DFT results

compound	space group	system	functional	remark	result	experiment
wurtzite CdS	P63mc	W substituting for Cd, 1 in 18	HSEsol	doubtful	calculated widest gap in the density of states around E_F 1.204 eV; total magnetic moment per cell 2 Bohr magnetons; largest local magnetic moment (spin contribution) 1.231 Bohr magnetons	undoped CdS (wurtzite, P63mc): band gap = 2.42 eV (at Γ)
Cs₂NbCl₄I₂(100)	I4/mmm	11.6 Å thick film	optB88-vdW	doubtful: it includes the strain energy of another functional's geometry	surface energy σ 0.23 J/m²	-
HfV2O7	Pa-3	Sc substituting for Hf, 1 in 4	DFT (r2SCAN)	-	unit-cell parameter a 8.882 Å; average bond length at the dopant site (6 nearest neighbors) 2.085 Å; lattice volume change on a per-atom basis 0.305 %	-
ordered ZrSb₀.₅P₀.₅(112̄0)	P6₃/mmc	3.8 Å thick film	DFT (r2SCAN)	-	surface energy σ 1.19 J/m²	-
Hf₂N₂Se	P6₃/mmc	Si_N center, 1/16 substitution	rev-vdW-DF2	doubtful: the moment doesn't fit the electron count, so bands are partly filled on this k-mesh	calculated widest gap in the density of states around E_F 0.505 eV; calculated gap between the highest occupied and lowest unoccupied levels 0.000 eV	-
Co₃Pt₄Ni(100)	I4/mmm	5.7 Å thick film	hybrid DFT (HSE06)	-	magnetization M 1.21 Bohr magnetons per atom	-
ordered In₀.₂₅Al₀.₇₅N	Pm	C_N center (site 2 of 8), 1/16 substitution	DFT (r2SCAN)	-	total magnetic moment per cell 1 Bohr magnetons; largest local magnetic moment (spin contribution) 0.450 Bohr magnetons	-
CoTeBr	Pmmn	-	r2SCAN+rVV10	-	largest local magnetic moment (spin contribution) 0.316 Bohr magnetons	-
HfVS₂Se₂	C2/m	-	r2SCAN+D3(BJ)	doubtful: it includes the strain energy of another functional's geometry	E_form -1.29 eV per atom	-
U2TlSe6	Immm	-	PBEsol+SOC	-	density of electronic states g(E) within roughly 0.2 eV on either side of the Fermi level 1.252 states/eV per atom; largest local magnetic moment (spin contribution) 1.389 Bohr magnetons; largest absolute orbital contribution to an atom's magnetic moment 1.804 Bohr magnetons	-
B2 iron monosilicide	-	Ga_Si center, 1/16 substitution	PET-OMat-S (machine-learned potential)	-	substitution energy E_sub 0.78 eV	-
AuAg₄	I4/m	-	DFT-PBEsol	-	bulk modulus B 129 GPa	-
BaMgAu	P6̄m2	Sr_Ba center, 1/8 substitution	PET-MAD-S 1.6 (machine-learned potential)	-	substitution energy E_sub 0.08 eV	-
In₄Al₃P₄As₃	P1	neutral V_In center (site 1 of 4), calculated in a cell of 28 atoms	DFT (r2SCAN)	-	average displacement of first-nearest-neighbor atoms away from the defect site -0.301 Å; largest displacement magnitude among host-lattice atoms 0.483 Å	-
Cr8Rh	I4/mmm	(101) surface, 5.4 Å film	DFT (r2SCAN)	-	calculated band gap 0.00 eV	-
YB₆ (yttrium hexaboride)	Pm3̄m	(110)-oriented surface, 5.8 Å thick film	DFT (r2SCAN)	-	nearest-neighbor distance averaged over all atoms 1.854 Å; extent of the slab's atomic coordinates along the surface normal 4.622 Å; shortest interatomic contact 1.629 Å	-